Si0.5Ge0.5(100) with each dimer bearing OH at its Si end and H at its Ge end, on alternating sides from dimer to dimer along the row, band of the Hf-O stretch of O bonded to Hf and Si (mixed with the Si-O stretch of O bonded to Hf and Si; motion of the slab's own bonds; one mode per cell) at the reacting site after the step O-H* + HfCl4 → O-HfCl3* + HCl, 1.2 nm² supercell by r²SCAN+rVV10 (remark: one random arrangement of the alloy; the product may have lower forms) → harmonic wavenumber 458 cm-1, harmonic wavenumber with D in place of H 473 cm-1
siloxane-terminated α-quartz SiO2(0001), band of the umbrella of CH3 bonded to Si (3 modes per cell) at the reacting site after the step SiMe3(NMe2) → SiMe3* + NMe2*, 1.4 nm² supercell by rev-vdW-DF2 (remark: such values missed their lab check in r2SCAN+rVV10; the product may have lower forms) → harmonic wavenumber (intensity-weighted mean) 1237 cm-1
β-Si3N4(0001) covered with NH2 (6.0 nm⁻²) and NH (6.0 nm⁻²), band of the C-C stretch of CH3 bonded to C (mixed with the C-C stretch of C bonded to three C and Ru; the lower in wavenumber of 2 such; one mode per cell) at the reacting site after the step Ru(dmbd)(CO)3 → Ru(dmbd)(CO)2* + CO (dmbd = 2,3-dimethylbutadiene), 1.5 nm² supercell by PBEsol (remark: such values missed their lab check in r2SCAN+rVV10; the product may have lower forms) → harmonic wavenumber 722 cm-1
amorphous InGaZnO4 with 6.9 OH per nm², band of the O-H stretch of hydrogen-bonded OH bonded to two Zn (one mode per cell) at the reacting site before the step O-SiH2(NEt2)* + H2O → O-SiH2(OH)* + HNEt2 (earlier: SiH2(NEt2)2 binds at O-H and loses NEt2 as HNEt2), 1.2 nm² cell by rev-vdW-DF2 (remark: such values missed their lab check in r2SCAN+rVV10; one small patch, and a learned potential made the glass) → harmonic wavenumber 3451 cm-1
p(2×2) asymmetric-dimer phase of bare Si(100), band of the skeletal bend at N bonded to two C, Hf and Si (mixed with the skeletal bend at Si bonded to N and three Si; Hf-N stretch of N bonded to two C, Hf and Si; one mode per cell) at the reacting site after the step HfCp(NMe2)3 → Hf(C5H5)(NMe2)2* + NMe2*, 1.2 nm² supercell by PBEsol (remark: the product may have lower forms) → harmonic wavenumber 471 cm-1
aminated monoclinic HfO2(001), with 3.8 bridging NH2 and 3.8 bridging OH per nm², band of the Mo-O stretch of O bonded to Mo (one mode per cell) at the reacting site after the step N-H* + MoO2Cl2 → N-MoO2Cl* + HCl, 1.1 nm² cell by r²SCAN+rVV10 (remark: such values missed their lab check in r2SCAN+rVV10; the product may have lower forms) → harmonic wavenumber 1019 cm-1, harmonic wavenumber with D in place of H 1017 cm-1
germanium-I, complex formed by a substitutional N dopant and an interstitial O atom, at the measured lattice, charge -1, C1 symmetry, local vibrational mode: the 2nd highest of 4 by HSE06 → harmonic wavenumber (64-site cell, one k-point) 675 cm-1
bare MgO(100), band of the rock of CH3 bonded to Si (the highest in wavenumber of 3 such; 2 modes per cell) at the reacting site after the step SiMe3(NMe2) → SiMe3* + NMe2*, 1.4 nm² supercell by HSE06-D3(BJ) (remark: such values missed their lab check in r2SCAN+rVV10; the product may have lower forms) → harmonic wavenumber (intensity-weighted mean) 860 cm-1